compound	space group	system	theory	remark	result
CuGeAsS	R3m, rhombohedral	substitutional Cr on the Cu site (CrCu)	r²SCAN with HSE06 band edges	further charges may be stable	number of unpaired electrons (q = +1) 4
ZnAlPSe	R3m	Mg on Al's site, in the growth that favours it most	r²SCAN with HSE06 band edges	further charges may be stable	energy of formation for net charge 0 with the electron chemical potential at the VBM 1.82 eV; energy of formation for net charge -1 with the electron chemical potential at the VBM 2.14 eV
BaVO3Cl	Pnma	(001) surface, ending in O over BaO2	r2SCAN meta-GGA	-	surface formation energy 0.33 J m-2
Zr₃O₃N₂	Cmcm, orthorhombic	O vacancy (VO), crystallographic site 8f, atomic coordinates (0, 0.04, 0.12)	r²SCAN with HSE06 band edges	further charges may be stable	ε(1+/2+) − E_v 2.25 eV; E_c − ε(1+/2+) 1.83 eV; ε(0/1+) − E_v 2.91 eV; E_c − ε(0/1+) 1.17 eV
V2AlC MAX phase	P63/mmc	dilute Cu solute	r2SCAN meta-GGA	it replaces Al; with a chemical potential of -0.67 eV for the replaced atom	solution energy referenced to the solute's elemental chemical potential 0.32 eV
6H-SiC	P6₃mc, hexagonal	substitutional Co on the Si site (CoSi), growth environment in which the defect forms most readily, lattice site 2b (1/3, 2/3, 0.17)	r²SCAN with HSE06 band edges	-	defect formation energy E^f for a mid-gap Fermi level 3.77 eV
c-BN	-	H–C complex (Hᵢ–C_B)	HSE06 hybrid DFT	-	metastable ε(2-/1-) − E_v 4.71 eV; metastable E_c − ε(2-/1-) 1.08 eV
CaGeO3	I41/a	Ca vacancy, site 16f at 0.12 0.0 0.25	r²SCAN with HSE06 band edges	further charges may be stable	ε(1+/2+) − E_v 0.56 eV; E_c − ε(1+/2+) 4.01 eV; ε(0/1+) − E_v 0.94 eV; E_c − ε(0/1+) 3.64 eV; ε(2-/1-) − E_v 2.10 eV; E_c − ε(2-/1-) 2.48 eV
pyrite-type PtP₂	Pa-3, cubic	P vacancy (VP), defect formation energy minimized over growth conditions	r²SCAN with HSE06 band edges	-	defect formation energy E^f for a mid-gap Fermi level 2.90 eV
Ga₂Te₃ (gallium telluride)	Cc, monoclinic	substitutional O on the Te site (OTe), on the 4a site, fractional coordinates 0.13, 0.42, 0.36	r²SCAN+rVV10 with HSE06 band edges	-	ε(2-/0) − E_v 1.17 eV; E_c − ε(2-/0) 0.18 eV
Li₈Ta₂O₉ (lithium tantalum oxide)	P-1, triclinic	self-trapped hole	r2SCAN meta-GGA	-	E_ST 0.93 eV; level position above the VBM 2.57 eV; lattice distortion energy 1.64 eV
MnAl0.75Ir0.25	P4/mmm	random alloy	r2SCAN meta-GGA	-	average volume per atom 14.1 Å³/atom
(102) CuEuTeF surface	P4/nmm, tetragonal	CuF-terminated, with Te beneath	r2SCAN meta-GGA	-	surface formation energy 0.38 J m-2
Ca-Rh compound Ca₂Rh	Fm-3m, cubic	neutral Rh vacancy (VRh), under rhodium-rich conditions	r2SCAN meta-GGA	-	defect formation energy without geometry optimisation 1.07 eV; change in net magnetic moment 0.0 μB
Cu₂ZnSn₀.₂₅Ge₀.₇₅S₄	I-4, tetragonal	random alloy	r2SCAN meta-GGA	-	mixing energy 2.2 meV per atom; interaction parameter of mixing Ω_mix 0.094 eV per shared site; ρ 4.46 g/cm³; relative volume deviation from Vegard's law 0.0 %
Mg₂Ru₅B₄ (magnesium ruthenium boride)	Pbam, orthorhombic	neutral Ru vacancy (VRu), 4h position, fractional coordinates 0.11, 0.74, 0.5, under ruthenium-rich conditions	r2SCAN meta-GGA	-	defect formation energy without geometry optimisation 2.40 eV; change in net magnetic moment 0.0 μB